Computed values

W (wolfram) (No. 223), vacancy-mediated migration of yttrium, substitutional on the W site, paired with V_W
functional: PBEsol on r²SCAN geometries
remark: not checked against measurements
migration energy along [010]: 4.13 eV
E_m (3D), upper bound: 4.76 eV
energy of the highest solute–vacancy exchange transition state above the lowest-energy solute–vacancy pair: 4.13 eV
impurity–vacancy binding energy (positive if attractive): 2.05 eV

a Si vacancy near the interface of HfO2/SiO2 on Si(110), 2.7 Å into the Si from interface 4, the lower (110) face of Si against SiO2, at a site bonded to 4 Si
functional: r2SCAN
remark: one site in one model; one charge is only metastable; the same calculation in HSE06 missed its lab check
E_t − E_v (-1/-2), Si: 0.87 eV